We ran DFT-r2SCAN on an excess electron self-trapped as a small polaron in Sm(SeO3)Cl (space group Pnma) and found that its stabilisation energy of the self-trapped state is 1.70 eV, its energy level below the conduction band minimum is 3.95 eV, its lattice deformation energy is 2.25 eV and its hopping energy barrier E_hop is 0.83 eV.
When a self-trapped hole in La3SbS6 (space group Cmc21) is calculated with r²SCAN+rVV10, the stabilisation energy of the self-trapped state is 0.36 eV, the level position above the VBM is 0.92 eV and the lattice deformation energy is 0.56 eV.
When a self-trapped hole (STH) in Rb3Pr3P4S16 (space group P-1) is calculated with r²SCAN+rVV10, the stabilisation energy of the self-trapped state is 0.24 eV, the level position above the VBM is 0.91 eV and the lattice deformation energy is 0.67 eV.
We ran r²SCAN+rVV10 on a self-trapped hole (STH) in C7H14ClN10NdO6 (space group P-1) and found that its stabilisation energy of the self-trapped state is 0.83 eV, its level position above the VBM is 2.28 eV and its lattice deformation energy is 1.45 eV.
We ran DFT-r2SCAN on an excess electron self-trapped as a small polaron in magnesium tungsten oxide Mg3WO6 (space group R-3) and found that its stabilisation energy of the self-trapped state is 0.83 eV, its energy level below the conduction band minimum is 1.91 eV and its lattice deformation energy is 1.08 eV.
We ran DFT-r2SCAN on a self-trapped hole (STH) in Cu3PSe2S2 (space group Pmn21) (remark: no self-trapped carrier was found) and found that its stabilisation energy of the self-trapped state is 0.00 eV.
We ran DFT-r2SCAN on a self-trapped hole (STH) in LiNbO3-type MgTiO3 and found that its stabilisation energy of the self-trapped state is 0.64 eV, its level position above the VBM is 1.81 eV, its lattice deformation energy is 1.17 eV and its hopping energy barrier E_hop is 0.07 eV.
When a self-trapped hole (STH) in tetragonal Ba2MgSi2O7 is calculated with DFT-r2SCAN, the stabilisation energy of the self-trapped state is 0.83 eV, the level position above the VBM is 2.04 eV and the lattice deformation energy is 1.21 eV.